* GeN₄Si₂ (space group Cc), [100] axis strained uniaxially by +0.8%: PBE maximum first-shell Si–neighbour separation r_max 1.789 Å, average lateral strain -0.277 %
* CoNi₃Si₈ (space group C2/m), [010] axis strained uniaxially by +0.5%: PBEsol maximum first-shell Si–neighbour separation r_max 2.685 Å, average lateral strain -0.172 %
* ordered Sn₀.₂₅Ge₀.₂₅Si₀.₅O₂ (space group Pmmm), (001) in-plane biaxial strain of +3%: PBEsol maximum first-shell Si–neighbour separation r_max 1.921 Å, ε⊥ (normal to the (001) plane) -0.848 %
* GeNi₂PtSi₂ (space group Pmm2): PBEsol maximum first-shell Si–neighbour separation r_max 2.801 Å
* orthorhombic tridymite (O₂Si) (space group C222₁): PBE maximum first-shell Si–neighbour separation r_max 1.626 Å
* TiSi (space group Cmmm): PBEsol maximum first-shell Si–neighbour separation r_max 2.792 Å
* HfO₆SiZr (space group P2), [010] axis strained uniaxially by +4.5%: PBEsol maximum first-shell Si–neighbour separation r_max 1.634 Å, average lateral strain -2.001 %
* O₄SiTi (space group Cmmm), [001] axis strained uniaxially by -1%: PBE maximum first-shell Si–neighbour separation r_max 1.835 Å, average lateral strain 0.315 %
* ordered Ge₀.₅Si₀.₅O₂ (space group Cmmm), (001) in-plane biaxial strain of +1%: PBEsol maximum first-shell Si–neighbour separation r_max 1.822 Å, ε⊥ (normal to the (001) plane) -0.548 %
* SrSi6N8 (space group Imm2): r2SCAN maximum first-shell Si–neighbour separation r_max 1.762 Å
* RuNiSi2 (space group P21), +0.8% uniaxial strain along [001]: PBEsol maximum first-shell Si–neighbour separation r_max 2.918 Å, average lateral strain -0.247 %
* SnGeSi (space group Cm), -1.6% biaxial strain in the (001) plane: PBE maximum first-shell Si–neighbour separation r_max 2.615 Å, ε⊥ (normal to the (001) plane) 0.990 %
* BaHfInSi₂ (space group Cmmm), external pressure of 1 GPa: PBE maximum first-shell Si–neighbour separation r_max 2.814 Å, ΔV/V -1.747 %
* Ni₅Pd₃Si₈ (space group Pm), (010) in-plane biaxial strain of -1.5%: PBE maximum first-shell Si–neighbour separation r_max 2.713 Å, ε⊥ (normal to the (010) plane) 1.952 %
* Ge3SiO8 (space group P2), -2.25% biaxial strain in the (100) plane: PBEsol maximum first-shell Si–neighbour separation r_max 1.834 Å, ε⊥ (normal to the (100) plane) 1.897 %
* O₆Si₂Sn (space group C2), [100] axis strained uniaxially by -1%: PBE maximum first-shell Si–neighbour separation r_max 1.641 Å, average lateral strain 0.253 %
* W3MoGe2Si6 (space group C2/m), -1% biaxial strain in the (100) plane: r2SCAN maximum first-shell Si–neighbour separation r_max 2.672 Å, ε⊥ (normal to the (100) plane) 0.361 %
* ordered Si₀.₅Ge₀.₅ (space group P2/c), (001) in-plane biaxial strain of +1.5%: PBE maximum first-shell Si–neighbour separation r_max 2.814 Å, ε⊥ (normal to the (001) plane) -0.639 %
* ordered MgSn₀.₂₅Ge₀.₂₅Si₀.₅O₃ (space group P1): PBEsol maximum first-shell Si–neighbour separation r_max 1.675 Å
* CGe₄Si₅ (space group Imm2): PBEsol maximum first-shell Si–neighbour separation r_max 2.375 Å
* CoNi₂RuSi₈ (space group P2/m), (001) in-plane biaxial strain of -4.5%: PBE maximum first-shell Si–neighbour separation r_max 3.065 Å, ε⊥ (normal to the (001) plane) 5.458 %
* MoNbPt₄Si₆ (space group Pm), [010] axis strained uniaxially by -0.5%: PBEsol maximum first-shell Si–neighbour separation r_max 2.721 Å, average lateral strain 0.164 %
* MgO₃Si (space group Cm), external pressure of 5 GPa: r2SCAN maximum first-shell Si–neighbour separation r_max 1.835 Å, ΔV/V -7.080 %
* C₃Si₂Sn₃ (space group Amm2), external pressure of 9 GPa: PBE maximum first-shell Si–neighbour separation r_max 2.569 Å, ΔV/V -10.81 %
* Si4CSn3 (space group Pm), +0.8% uniaxial strain along [100]: r2SCAN maximum first-shell Si–neighbour separation r_max 2.714 Å, average lateral strain -0.242 %
* ordered Sn₀.₅Si₀.₅O₂ (space group Cmmm), (001) in-plane biaxial strain of +2%: PBEsol maximum first-shell Si–neighbour separation r_max 1.860 Å, ε⊥ (normal to the (001) plane) -1.233 %
* SiGe9 (space group Imm2), -1% biaxial strain in the (100) plane: PBEsol maximum first-shell Si–neighbour separation r_max 2.418 Å, ε⊥ (normal to the (100) plane) 0.499 %
* Ge₂Si₄W₃ (space group Fmm2), (010) in-plane biaxial strain of -0.8%: r2SCAN maximum first-shell Si–neighbour separation r_max 2.689 Å, ε⊥ (normal to the (010) plane) 0.275 %
* CGeSi₃ (space group Cm), (001) in-plane biaxial strain of +1%: PBEsol maximum first-shell Si–neighbour separation r_max 2.380 Å, ε⊥ (normal to the (001) plane) -0.738 %
* PdNi3Si4 (space group Pm), +2.25% biaxial strain in the (100) plane: PBE maximum first-shell Si–neighbour separation r_max 2.786 Å, ε⊥ (normal to the (100) plane) -1.747 %
* Si2GeO6 (space group C2), +1.5% biaxial strain in the (001) plane: PBE maximum first-shell Si–neighbour separation r_max 1.637 Å, ε⊥ (normal to the (001) plane) -0.581 %
* ordered Sn₀.₅Ge₀.₂₅Si₀.₂₅ (space group Pmm2), (001) in-plane biaxial strain of +0.75%: PBEsol maximum first-shell Si–neighbour separation r_max 2.605 Å, ε⊥ (normal to the (001) plane) -0.688 %